harmonic transition-state theory on optB88-vdW//rev-vdW-DF2 run on PH3* dissociating to PH2* + H* on Al/Cu-terminated θ-CuAl2(101) (remark: the same calculation in rev-vdW-DF2 missed its lab check on barriers) finished: log10 of the forward rate constant in s⁻¹ (200 °C) = 5.6, log10 of the forward rate constant in s⁻¹ (300 °C) = 6.8, log10 of the forward rate constant in s⁻¹ (400 °C) = 7.7, log10 of the backward rate constant in s⁻¹ (300 °C, per site at unit coverages) = 2.8, log10 of the reaction probability per collision from the gas (300 °C) = -4.4